1. bare Si(111), with adatoms and rest atoms (2×2), C atom (bonded to 3 H and Si; C-Si 1.85 Å; one of 2 alike) of intact adsorbed SiMe3(NMe2), coverage 0.65 per nm²: HSE06 ΔSCF on r²SCAN+rVV10 geometries (remark: not checked against measurements; the real surface's full reconstruction is left out) C 1s core-electron binding energy (CEBE) relative to that of C with 3 H and one Si as bonded neighbours in the free Me3SiNMe2 molecule 0.07 eV
2. gaseous Si(vinyl)4, name: tetravinylsilane: binary-encounter-Bethe (BEB) theory on G0W0 levels//ωB97X-D3(BJ) (remark: not checked against measurements) electron-impact ionisation rate coefficient for Maxwellian electrons at kT = 2 eV 6.9e-16 m³/s, electron-impact ionisation rate coefficient for Maxwellian electrons at kT = 3 eV 5.6e-15 m³/s, electron-impact ionisation rate coefficient for Maxwellian electrons at kT = 5 eV 3.5e-14 m³/s, electron-impact ionisation rate coefficient for Maxwellian electrons at kT = 10 eV 1.8e-13 m³/s
3. GaP (110) surface, no adsorbates, etch step CH2F2(g) → CH2F (on 1 P) + F (on 1 Ga) (CH2F2 breaking its C-F bond), simulation cell with a 1.25 nm² cross-section parallel to the surface: r²SCAN+rVV10 q_Bader(Ga, reacting atom) at the TS 1.09 e, q_Bader(P, reacting atom) at the TS -0.82 e, q_Bader(C, reacting atom) at the TS 0.86 e, q_Bader(F, reacting atom) at the TS -0.67 e
4. (101)-oriented α-cristobalite SiO₂ with 4.9 single surface silanol groups per square nanometer, etch step (*NH)Si(CH3)3 + HF(g) → *NH2 + SiF(CH3)3(g) (HF breaking the last Si-N back bond), computational cell spanning 1.63 nm² in the surface plane: HSE06-D3(BJ)//r²SCAN+rVV10 with a CCSD(T) cluster correction (remark: r2SCAN+rVV10 missed its lab check on barriers; a higher saddle may lie on the way; the saddle covers only a later part of the step; the saddle covers only part of the step) reverse activation barrier with respect to the adsorbed final state 0.99 eV
5. the reaction Ru(Me-amd)2(CO)2(g) + SiH4(g) → Ru(s) + SiH3N(C(CH3)(NCH3))(CH3)(g) + CH3NHCHCH2(g) + CH2NH(g) + 2 CO(g), Me-amd: N,N'-dimethylacetamidinate: optB88-vdW//rev-vdW-DF2 (remark: this method missed its lab check, putting depositions too far uphill) ΔG at 300 °C with each gas at 1 bar -0.15 eV
6. zircon-type ZrSiO₄, Ti at an interstitial site (Tiᵢ): r²SCAN with HSE06 band edges (remark: a lower state may be missing; an unsure finite-size correction) ZPL energy for hole capture by the +2 charge state 3.27 eV, dFC (hole capture, initial charge state +2) 0.90 eV, mean energy of the phonons coupled to hole capture by a centre of charge +2 80 meV, lower bound on the Huang–Rhys factor S for hole capture in charge state +2 11.3, classical hole capture barrier from the configuration coordinate diagram (initial charge +2) 1.55 eV, 300 K emission peak width (FWHM) for capture of a VBM hole by the +2 charge state 0.66 eV
7. silicon-rich hydrogenated amorphous silicon nitride (SiN:H) with 13% H (modelled as Si52N56H16), one NH3 molecule, at one cell's lowest site, centred 1.93 Å from the nearest atom of the undisturbed glass, closest contact N to H 1.88 Å: rev-vdW-DF2 on r²SCAN+rVV10 geometries (remark: not checked against measurements; the glass is a bond-switching model; for the intact gas, which may also react with the glass) insertion energy (from the gas phase, negative when bound) -0.56 eV
8. amorphous Al2SiO5, reaction Al-O + HCl → Al-Cl + H-O of one molecule with one Al-O bond, at one 1.81 Å bond picked as typical, with the attacked Al bonded to 4 O, and the leaving O to 1 Si and 2 Al at angles of 112° and 122° to the bond, with the molecule beside it, before it reacts: r²SCAN+rVV10 (remark: a learned potential made the glass; other bonds change too) Al–O distance for the scissile bond (attacked to departing atom) 1.81 Å, interatomic distance from the attacked Al center to the Cl of the reacting molecule 4.59 Å, distance between the attacking molecule's chlorine and the transferring hydrogen 1.33 Å, distance of the transferred hydrogen atom from the leaving oxygen atom 5.40 Å
9. hexagonal La2O3 (P-3m1), Al on La's site next to a vacancy of La, charge -3, atom: O with 1 Al at 1.79 Å and 2 La at 2.30 Å, 1.8 Å from the defect: r²SCAN ΔSCF (remark: such values missed their lab check) ΔEB(O 1s) relative to the same site in the perfect lattice -0.25 eV, O 1s core-level shift with respect to the site-averaged pristine bulk value -0.12 eV, initial-state contribution to the O 1s core-level shift relative to the same site in the perfect crystal -0.67 eV, final-state contribution to the O 1s core-level shift relative to the same site in the perfect crystal 0.42 eV
10. Si₄O₅N₂ on (001) silicon, N atom (bonded to 3 Si at 1.70 to 1.72 Å; 4.7 Å from the defect's centre; 3.7 Å into the amorphous Si4O5N2 from the other interface) at interstitial H (charge -1; 4.2 Å into the amorphous Si4O5N2 from the interface) in a stack: HSE06 ΔSCF (remark: atoms' shifts narrowly missed their lab check; one small model of the interface) ΔEB(N 1s) referenced to the average line position inside the a-Si₄O₅N₂ layer without the defect -0.32 eV
11. P-4m2 InAlP₂ doped with 1.4×10²¹ cm⁻³ Mg (12.5% of the Al sites), long-range-ordered alloy, regularly spaced neutral dopants, constrained to the pristine r2SCAN cell, no SO coupling: LAK on r²SCAN geometries (remark: not checked against measurements) number of valence-band holes per acceptor 1
12. zinc-blende ZnS (F-43m), Sc on Zn's site, net spin 0 μB at charge +1 and 1 μB at charge 0: DD-r²SCAN (remark: such values missed their lab check) vertical emission energy for radiative capture of an electron by the defect in charge state +1 0.33 eV, vertical photoionization energy for electron emission from charge state 0 1.05 eV, Eem^vert (h⁺ capture, initial q = 0) 2.89 eV, E_opt (vertical), hole photoionization to the valence band from charge +1 3.61 eV